Calculated properties

| formula | case | functional | remark | result |
|---|---|---|---|---|
| Ge+Ti co-substituted ZrO₂ with the tetragonal P42/nmc structure (cation-site fractions: 3.12% Ge, 3.12% Ti) | zero pressure, one Zr₃₀GeTiO₆₄ SQS | r²SCAN+rVV10 | - | effective coordination number of Ge 4.0; mean bond length of Ge 1.793 Å; effective coordination number of Zr 6.5; mean bond length of Zr 2.146 Å; effective coordination number of Ti 4.5; mean bond length of Ti 1.914 Å |
| uncovered (0001) face of ruthenium | O atom (in C8H10O2Ru; bonded to C, and to Ru of the surface; one of 2 alike) of the adsorbed product of the step Ru(dmbd)(CO)3 → Ru(dmbd)(CO)2* + CO* (dmbd = 2,3-dimethylbutadiene), adsorbed at an areal density of 0.99/nm² | RPBE ΔSCF on r²SCAN+rVV10 geometries | its lab check passed, but had no case like this; the product may have lower forms | core-level O 1s binding energy (from the Fermi level, calibrated to one measured line) 530.71 eV |
| O-transfer step from adsorbed CH₃NCH₂O to the Cu(111) surface, CH₃NCH₂O* → CH₃NCH₂* + O* | - | rev-vdW-DF2 | this method missed its lab check | activation barrier from the adsorbed reactant 0.63 eV |
| bare NiSi (010) substrate (Pnma axes, b < a, c) | Ga atom (bonded to 3 C, and to 2 Ni of the surface) of intact adsorbed GaEt3, adsorbed at an areal density of 0.89/nm² | RPBE ΔSCF on r²SCAN+rVV10 geometries | not checked against measurements; the thin slab distorts; the surface is metastable, as it has a lower form; partly dissociated, with a bond stretched by over 18%; at best metastable, as a reacted form is lower | core-level Ga 2p3/2 binding-energy shift (relative to Ga bonded to 3 C in gaseous GaEt3, after adding the adsorbate-free surface's work function) -1.91 eV |
| Cu at the coincidence interface of Ir(111) with β-Si3N4(0001) | one solute atom per 1.60 nm², matched at 25:3 surface cells, rotated by 30°, Si3N4 strained by 3.2% and 3.2% | r2SCAN meta-GGA | this method missed its lab check; an idealized interface, with no sites tried inside the Si3N4; may not be fully relaxed | Rice-Wang change in the work of separation per solute atom (negative if embrittling) (solute on the Ir fracture surface) 0.45 eV; change in the work of separation per area (solute on the Ir fracture surface) 0.05 J/m² |
| gas-phase dissociative ionization e⁻ + Zn(OiPr) → Zn⁺ + OiPr + 2 e⁻ | - | PBE0-D3(BJ)//ωB97X-D3(BJ) | not checked against measurements | thermochemical threshold energy at 0 K 10.51 eV |
| gas-phase release of a singly charged bromine cation from RhCl₂Br⁺ to form RhCl₂ | - | ωB97M-V//ωB97X-D3(BJ) | not checked against measurements; a ground state's spin is unsure | dissociation energy at 0 K 3.12 eV |
| gaseous BiF2 | name: bismuth difluoride | r²SCAN-D4//ωB97X-D3(BJ) | not checked against measurements; a ground state's spin is unsure | adiabatic electron affinity 1.77 eV; anion vertical detachment energy 2.85 eV |